gas-phase silylation RhCp(CO)2 + SiH4 → Rh(SiH3)(CO)2 + CpH
functional: ωB97X-D3(BJ)
reaction entropy at 298 K and 1 bar: 40.7 J/(mol K)
zero-point contribution to the reaction enthalpy: 4.3 kJ/mol

gaseous Sn(OtBu)4⁺, doublet, rearranged, cation of: tetrakis(tert-butoxo)tin
functional: ωB97X-D3(BJ)
zero-point energy: 13.718 eV

In-Ga-Zn oxide (amorphous, 1:3:2 metal atomic ratio), Ga atom (neighbours O at 1.83, 1.85, 1.86 and 1.90 Å; nearest metal Zn at 2.90 Å; 4.49 Å from the defect) at an O vacancy (charge +1; the missing O was bonded to 2 In, 1 Ga and 1 Zn; nearest metals In at 2.1 Å, Zn at 2.2 Å, In at 2.4 Å, Ga at 3.0 Å and Zn at 3.1 Å)
functional: r²SCAN
remark: not checked against measurements; a learned potential made the glass; this method's Ga and In couplings were 30 to 70% too small in two measured radicals; the isotropic part lacks core polarization; this form is never the stable one in HSE06
isotropic ⁶⁹Ga hyperfine coupling: 100 MHz
principal ⁶⁹Ga hyperfine value (smallest in size): 97.0 MHz
principal ⁶⁹Ga hyperfine value (middle in size): 97.0 MHz
principal ⁶⁹Ga hyperfine value (largest in size): 106 MHz

borosilicate glass with four B to 15 Si (modelled as Si30B8O72), reaction Si-O + HF → Si-F + H-O of one molecule with one Si-O bond, at one 1.63 Å bond picked for a low transition state, with the attacked Si bonded to 4 O, and the leaving O to 2 Si at an angle of 133° to the bond
functional: r2SCAN on r2SCAN+rVV10 geometries
remark: the same calculation in r2SCAN+rVV10 missed its lab check on reaction energies; the glass is a bond-switching model
reaction energy (from the free gas and the empty glass, negative if favourable): -0.05 eV